Calculated properties

- RbGeVCl6 (P312), (11-20) surface, 13.0 Å film: HLE16 total magnetic moment per atom 0.22 Bohr magnetons per atom
- La2PtPd, (11-20) slab, around 8 Å thick, {110} surface in the parent cubic setting, substitutional Gd on the outermost La sites: HSE06 total magnetic moment per atom 1.86 Bohr magnetons per atom
- Cs4RhO4 (I4/m, tetragonal), (1 0 0) facet, 17.2 Å thick film: r2SCAN+D3(BJ) (remark: not the ground state) total magnetic moment per atom 0.33 Bohr magnetons per atom
- MnPdTe4 (C2/m, monoclinic): HSE06 total magnetic moment per atom 0.55 Bohr magnetons per atom
- FePtNi2 (I4/mmm, tetragonal), (1 0 0) facet, 5.5 Å thick film: r²SCAN total magnetic moment per atom 1.29 Bohr magnetons per atom
- Fe3Co4, (001) slab, around 10 Å thick, {100} surface in the parent cubic setting, substitutional Mn on the outermost Co sites: LDA total magnetic moment per atom 2.64 Bohr magnetons per atom
- Fe2CoPtNi2 (P4mm, tetragonal), (1 1 0) facet, 5.5 Å thick film: HSE06 total magnetic moment per atom 1.77 Bohr magnetons per atom
- Mg2MnCl6 (C2/m): PBEsol+SOC total magnetic moment per atom 0.56 Bohr magnetons per atom
- Cs2NaTiCl6, (110) slab, about 11 Å thick, with fluorine in place of the outermost chlorine: HSE06 total magnetic moment per atom 0.10 Bohr magnetons per atom
- RuRhCoAl (P3m1): PBEsol total magnetic moment per atom 0.55 Bohr magnetons per atom
- Sr2Ru3O8 (C2/m, monoclinic): PBEsol total magnetic moment per atom 0.09 Bohr magnetons per atom
- Ti2V2Mn (I4/mmm, tetragonal), (1 1 0) facet, 6.4 Å thick film: PBEsol total magnetic moment per atom 0.21 Bohr magnetons per atom
- BaCuCrTe3 (P21/m, monoclinic): MS1 total magnetic moment per atom 0.50 Bohr magnetons per atom
- RhNiCuGa, (110) film, about 8 Å thick, with Mn for the outermost Cu: PBEsol total magnetic moment per atom 0.54 Bohr magnetons per atom
- CoPtCu4 (P-3m1, trigonal), (10-10) facet, 4.5 Å thick film: optPBE-vdW total magnetic moment per atom 0.28 Bohr magnetons per atom
- GdPtP (P-6m2, hexagonal): PBEsol total magnetic moment per atom 2.36 Bohr magnetons per atom